DFT results

Compound	Space group	Functional	Calculated band gap [eV]
In3P2As	Cc	HSE06	1.06